Q: What does PET-OMat-S (machine-learned potential) give for HgMoN2 [P63mc]?
A: The lowest optical phonon at the zone centre (negative if imaginary) is -51.76 cm⁻¹.

Q: What does DFT (LDA) give for Co8N [Fm-3m]?
A: The density of states within about 0.2 eV of the Fermi level is 1.222 states/eV per atom, the spin polarisation near the Fermi level is -52.66 % and the largest spin moment on one atom is 1.825 μB.

Task: estimate the HISS+SOC result for Rb2NaTa3O9 [P-3m1].
Answer: calculated smallest direct gap 4.524 eV

Task: estimate the PBEsol+D3(BJ) result for GeSi2C2Sn [P3m1].
Answer: density of states within about 0.2 eV of the Fermi level 0.143 states/eV per atom

Q: What does DFT-r2SCAN give for ZnGa2SiP4 [I-42m]?
A: The volume is 19.6 Å³ per atom.

Task: estimate the DFT-r2SCAN result for LiGa2Ge [P4/mmm].
Answer: lowest optical phonon at the zone centre (negative if imaginary) 71.22 cm⁻¹

Q: What does optB86b-vdW give for CdY2Ag [P4/mmm] (+1.2% biaxial strain in the (001) plane)?
A: The volume is 24.6 Å³ per atom.

Task: estimate the r2SCAN+D3(BJ) result for PtTa2S4Se2 [C2/m].
Answer: volume 20.2 Å³ per atom